Calculations on uranium tetrafluoride oxide (R3m) with r2SCAN meta-GGA yield a powder SHG coefficient of 2.20 pm/V, a maximum SHG coefficient d for parallel pump and harmonic polarizations of 3.35 pm/V and a Miller's delta of 0.566 pm/V. Calculations on MgZnS2 (Pmc21) with r2SCAN meta-GGA yield a powder SHG coefficient of 1.94 pm/V, a maximum SHG coefficient d for parallel pump and harmonic polarizations of 3.56 pm/V and a Miller's delta of 0.045 pm/V.